HSE06 ΔSCF on r²SCAN+rVV10 geometries run on bare monoclinic HfO2(-111), surface Hf atom (bonded to 6 O, and to F of the adsorbate; 0.9 Å below the adsorbate-free surface's top heavy atom) beside intact adsorbed ClF3, coverage 0.76 per nm² (remark: its lab check passed, but had no case like this; at best metastable, as a reacted form is lower; less sure for a transition metal in a compound) finished: core-level Hf 4f7/2 binding-energy shift (relative to the substrate's own line) = -0.02 eV